{"formula": "RbFeInF6", "sg": "C2", "xc": "r2SCAN+U", "electron effective mass mn* (density of states) [m0]": 0.41, "effective density of states in the conduction band at 300 K [per cm³]": 6.5e+18, "ΔE to next CB (same spin) [eV]": 3.94, "separation between the spin-up and spin-down conduction band minima [eV]": 0.13, "valence band DOS mass [m0]": 26, "hole effective density of states (Nv) at 300 K [per cm³]": 3.4e+21}
{"formula": "ZnO", "sg": "I4cm, tetragonal", "expt.": "ZnO (P63mc): hole mass 0.59 m_e (overall value)", "xc": "r2SCAN", "electron effective mass mn* (density of states) [m0]": 0.23, "effective density of states in the conduction band at 300 K [per cm³]": 2.8e+18, "mh* [m0]": 1.4, "valence band DOS mass [m0]": 1.7, "hole effective density of states (Nv) at 300 K [per cm³]": 5.7e+19, "splitting of the top two valence bands [eV]": 0.01}
{"formula": "La3Mo2O10", "sg": "P1, triclinic", "xc": "r2SCAN+U", "electron effective mass mn* (density of states) [m0]": 4.6, "effective density of states in the conduction band at 300 K [per cm³]": 2.5e+20, "ΔE to next CB (same spin) [eV]": 0.02, "separation between the spin-up and spin-down conduction band minima [eV]": 0.04, "mh* [m0]": 11, "valence band DOS mass [m0]": 8.9}
{"formula": "CaPbCdO2Cl2", "sg": "Cm, monoclinic", "xc": "r2SCAN", "electron effective mass mn* (density of states) [m0]": 1.8, "effective density of states in the conduction band at 300 K [per cm³]": 6.3e+19, "energy separation to the next conduction band [eV]": 0.79, "mh* [m0]": 2.0, "valence band DOS mass [m0]": 3.7, "hole effective density of states (Nv) at 300 K [per cm³]": 1.8e+20}
{"formula": "BaSr7Mn2Ti6O24", "sg": "Amm2", "xc": "r2SCAN+U", "electron effective mass mn* (density of states) [m0]": 1.1, "effective density of states in the conduction band at 300 K [per cm³]": 2.7e+19, "ΔE to next CB (same spin) [eV]": 0.00, "mh* [m0]": 1.9, "valence band DOS mass [m0]": 4.9, "hole effective density of states (Nv) at 300 K [per cm³]": 2.8e+20}
{"formula": "Y5O4F7", "sg": "Aea2, orthorhombic", "xc": "r2SCAN", "electron effective mass mn* (density of states) [m0]": 1.6, "effective density of states in the conduction band at 300 K [per cm³]": 5e+19, "energy separation to the next conduction band [eV]": 0.00, "mh* [m0]": 2.2, "valence band DOS mass [m0]": 4.4, "hole effective density of states (Nv) at 300 K [per cm³]": 2.3e+20}
{"formula": "Li2Ni3SbO8", "sg": "R-3, rhombohedral", "xc": "r2SCAN+U", "electron effective mass mn* (density of states) [m0]": 8.9, "effective density of states in the conduction band at 300 K [per cm³]": 6.7e+20, "ΔE to next CB (same spin) [eV]": 0.00, "separation between the spin-up and spin-down conduction band minima [eV]": 1.44, "mh* [m0]": 2.1, "valence band DOS mass [m0]": 1.6}
{"formula": "Ba2PrRuO6", "sg": "C2/m, monoclinic", "xc": "r2SCAN", "electron effective mass mn* (density of states) [m0]": 1.6, "effective density of states in the conduction band at 300 K [per cm³]": 5e+19, "ΔE to next CB (same spin) [eV]": 0.43, "mh* [m0]": 3.8, "valence band DOS mass [m0]": 4.8, "hole effective density of states (Nv) at 300 K [per cm³]": 2.7e+20}
{"formula": "Na5Ti2Si2O9(PO4)", "sg": "P-1, triclinic", "xc": "r2SCAN", "electron effective mass mn* (density of states) [m0]": 18, "effective density of states in the conduction band at 300 K [per cm³]": 2e+21, "energy separation to the next conduction band [eV]": 0.03, "mh* [m0]": 12, "valence band DOS mass [m0]": 9.0, "hole effective density of states (Nv) at 300 K [per cm³]": 6.8e+20}
{"formula": "SrPb2CrF8", "sg": "P-1", "xc": "r2SCAN+U", "electron effective mass mn* (density of states) [m0]": 0.65, "effective density of states in the conduction band at 300 K [per cm³]": 1.3e+19, "ΔE to next CB (same spin) [eV]": 0.52, "separation between the spin-up and spin-down conduction band minima [eV]": 0.04, "mh* [m0]": 9.3, "valence band DOS mass [m0]": 7.1}
{"formula": "VP2O6", "sg": "C2/c", "xc": "r2SCAN+U", "electron effective mass mn* (density of states) [m0]": 0.54, "effective density of states in the conduction band at 300 K [per cm³]": 9.9e+18, "ΔE to next CB (same spin) [eV]": 0.44, "valence band DOS mass [m0]": 32, "hole effective density of states (Nv) at 300 K [per cm³]": 4.6e+21, "spacing between the uppermost valence band and the next one of like spin [eV]": 0.00}
{"formula": "C4H8Cl2CuN2O4", "sg": "C2/c, monoclinic", "xc": "r2SCAN+rVV10", "electron effective mass mn* (density of states) [m0]": 14, "effective density of states in the conduction band at 300 K [per cm³]": 1.3e+21, "ΔE to next CB (same spin) [eV]": 0.00, "mh* [m0]": 4.2, "valence band DOS mass [m0]": 5.8, "hole effective density of states (Nv) at 300 K [per cm³]": 3.5e+20}
{"formula": "SmTbGeCl2", "sg": "P3m1, trigonal", "xc": "r2SCAN+rVV10", "electron effective mass mn* (density of states) [m0]": 0.95, "effective density of states in the conduction band at 300 K [per cm³]": 2.3e+19, "energy separation to the next conduction band [eV]": 2.42, "mh* [m0]": 0.99, "valence band DOS mass [m0]": 2.3, "hole effective density of states (Nv) at 300 K [per cm³]": 8.8e+19}
{"formula": "NaAgCuF5", "sg": "C2/c, monoclinic", "xc": "r2SCAN", "electron effective mass mn* (density of states) [m0]": 7.2, "effective density of states in the conduction band at 300 K [per cm³]": 4.8e+20, "ΔE to next CB (same spin) [eV]": 0.00, "mh* [m0]": 4.5, "valence band DOS mass [m0]": 5.6, "hole effective density of states (Nv) at 300 K [per cm³]": 3.3e+20}
{"formula": "C18H20N4O8", "sg": "P-1, triclinic", "xc": "r2SCAN+rVV10", "electron effective mass mn* (density of states) [m0]": 9.3, "effective density of states in the conduction band at 300 K [per cm³]": 7.1e+20, "energy separation to the next conduction band [eV]": 0.19, "mh* [m0]": 18, "valence band DOS mass [m0]": 12, "hole effective density of states (Nv) at 300 K [per cm³]": 1e+21}
{"formula": "K2TcI6", "sg": "P2_1/c, monoclinic", "xc": "r2SCAN+rVV10", "electron effective mass mn* (density of states) [m0]": 2.4, "effective density of states in the conduction band at 300 K [per cm³]": 9.4e+19, "ΔE to next CB (same spin) [eV]": 0.06, "mh* [m0]": 3.2, "valence band DOS mass [m0]": 6.5, "hole effective density of states (Nv) at 300 K [per cm³]": 4.2e+20}